the aqueous cleavage of the Si-N bond of Si(NH2)3-N(SiH3)2 (a cluster model of silicon nitride) by HCl (3 further explicit waters, etchant at 1 mol/L, its parts already together, direct path with no adduct) was studied in r2SCAN-D4/SMD//B3LYP-D4 (remark: this method missed its lab check; probably overstates the barrier, as another protonated group would leave first; ωB97M-V's Si-N barriers are far below those from measured etch rates), where its activation free energy at 25 °C (largest rise from the reactants or any earlier minimum, on or off the pathway) equals 171.3 kJ/mol and its log10 of the reaction rate per bond in 1/s from the Eyring equation at 25 °C with the preassociated etchant complex at 1 M equals -17.2.
Within ωB97M-V/SMD//B3LYP-D4, splitting of Si(CH<sub>3</sub>)<sub>2</sub>(OH)–OSiH<sub>3</sub> (a cluster mimicking low-k organosilica) at the Si–O bond by H<sub>3</sub>PO<sub>4</sub> under aqueous conditions (extra explicit waters: 3, etchant: 1 M, mechanism: associative, path: alternative to the lowest found) (remark: this method missed its lab check) is found to have a Gibbs energy of activation at 25 °C taken as the largest increase from the reactants or any preceding minimum of 108.1 kJ/mol.
Within r²SCAN, the silicon-hydrogen pair (Si<sub>Hf</sub>–H<sub>i</sub>) in monoclinic HfO<sub>2</sub> [P2<sub>1</sub>/c, #14] (charge +1, C1 symmetry, atom: the defect's H, with 1 O and 1 Hf as neighbours) is found to have an O-H-Hf angle of 60 deg, a H···O distance to the nearest acceptor that the O–H bond points toward of 1.73 angstrom, a R(O···O) to the nearest acceptor faced by the O–H group of 2.72 angstrom and a θ(O-H...O) to the closest acceptor in front of the O-H bond of 176 deg.
Within rev-vdW-DF2 on r2SCAN+rVV10 geometries, the reaction P=O + NH3 → P(NH2)-OH of one molecule with one P=O bond in phosphosilicate glass with one P to eight Si (modelled as Si32P4O74) (at one 1.45 Å bond picked for a low transition state and for a low product, with the attacked P bonded to 4 O, and the double bond's O to 1 P) (remark: barely checked against measurements; the glass is a bond-switching model; other bonds change too; probably about 0.2 eV too low, to judge by coupled cluster on molecules; includes the molecule's move from another atom, where it may react more easily) is found to have a transition-state energy above the molecule's lowest state beside the bond of 1.92 eV.